formula & system & method & remark & IR intensity per cell with the field normal to the surface [km/mol] \\
\hline
(101) surface of α-cristobalite SiO$_{2}$ with 4.9 Q³ silanols/nm² & band of the rock of CH3 bonded to Si (mixed with the antisymmetric Si-C stretch of CH3 bonded to Si; the 2nd highest in wavenumber of 3 such; 2 modes per cell) at the reacting site before the step O-SiMe3* + SiCl4 → O-SiCl3* + SiMe3Cl (earlier: SiMe3(NMe2) binds at O-H and loses NMe2 as HNMe2), 1.6 nm² surface cell & r2SCAN+rVV10 & not checked against measurements & 0.2 \\